Simulation summary

Compound & Case & Theory & Remark & SAM thickness (uncoated surface's top atom to molecules' top atom, H atoms excluded) [angstrom] \\
\hline
adsorbate-free Rh(111) surface & ordered monolayer of the carboxylic acid C7H5F9O2 (R-COOH → RCOO* + ½ H2, R = 1H,1H,2H,2H-perfluorohexyl), grafting density 2.3 molecules/nm², 1 per simulation cell & rev-vdW-DF2 & this kind of calculation missed its lab check & 8.5 \\